DFT results

| formula | symmetry | case | theory | E_surf [J/m2] |
|---|---|---|---|---|
| strontium diazide(001) slab | No. 70 | terminated by a half layer of N, with Sr beneath | r2SCAN | 0.37 |
| inverse trirutile Cr₂WO₆(001) slab | - | CrO₂-terminated, with WO₂ beneath | r2SCAN+U | 1.66 |
| Sc5In2Te2 | Cmce | (110) surface, ending in half a plane of Sc over Sc and In | r2SCAN | 1.08 |
| MnAsS₄(100) slab | No. 12 | terminated by 2 S, with MnAs beneath | r2SCAN+rVV10 | 0.16 |
| manganese palladium sulfide MnPd₅S | No. 123 | (101) surface, terminated by a half layer of Pd, with Pd and Pd beneath | r2SCAN | 1.39 |
| tantalum iridium germanide TaIr₂Ge₂ | No. 58 | (100) surface, Ge-terminated, with Ir beneath | r2SCAN | 2.05 |
| SrTeO₃·H₂O(010) slab | No. 14 | O-terminated, with Te beneath | r2SCAN+rVV10 | 0.66 |
| Gd-Fe-Bi compound Gd₆FeBi₂ | No. 189 | (10-10) surface, Gd-terminated, with Bi beneath | r2SCAN+rVV10 | 1.04 |
| Ti₃GeN(010) slab | No. 63 | Ge-terminated, with 2 Ti beneath | r2SCAN | 2.28 |
| Sn₃As₂Se₆(0001) slab | No. 147 | Sn-terminated, with 3 Se beneath | r2SCAN+rVV10 | 0.33 |
| Zn(BF4)2 | C2/c | (110) surface, ending in F over B | r2SCAN+rVV10 | 0.13 |
| lanthanum vanadium oxide La₁₁V₄O₂₆ | No. 2 | (11-2) surface, terminated by O (out of 6 O), with 5 O (out of 6 O) and 2 O beneath | r2SCAN | 0.72 |
| magnesium chromite(100) slab | No. 227 | terminated by a half layer of Cr, with 2 O beneath | r2SCAN+U | 2.92 |
| CsNb(PO₄)₂(101) slab | No. 12 | O-terminated, with O and 2 O beneath | r2SCAN | 0.59 |
| ordered Zr₀.₅Ti₀.₅O₂(010) slab | No. 13 | terminated by 2 O, with Zr beneath | r2SCAN | 0.77 |
| Ti-Au compound TiAu₂ | No. 139 | (001) surface, Au-terminated, with Ti beneath | r2SCAN | 1.83 |
| C₂H₂₀CuLi₂N₆O₂₂P₆(001) slab | No. 2 | terminated by H (out of LiH), with HN (out of HNO), H (out of CH), N, C (out of CH), O (out of HNO), H, Li (out of LiH) and HN beneath | r2SCAN+rVV10 | 0.32 |
| Rb3Au3Sb2 | R-3m | (0001) surface, ending in half a plane of Rb over Sb | r2SCAN+rVV10 | 0.29 |
| indium monobismuthide(10-10) slab | No. 186 | InBi-terminated, with InBi beneath | r2SCAN+rVV10 | 0.35 |
| SiTe2 | I-42d | (110) surface, ending in SiTe2 over SiTe2 | r2SCAN+rVV10 | 0.54 |
| lanthanum chromium germanide LaCrGe₃ | No. 194 | (10-11) surface, terminated by a half layer of Cr, with La beneath | r2SCAN | 1.04 |
| ZnPtSbO₆(10-12) slab | No. 163 | terminated by 2 O, with 2 O and PtSb beneath | r2SCAN | 1.01 |
| fergusonite lanthanum orthoniobate(010) slab | - | terminated by 2 O, with La beneath | r2SCAN | 0.70 |
| SmZnSn | P63/mmc | (10-10) surface, ending in half a plane of Sm over ZnSn | r2SCAN | 1.42 |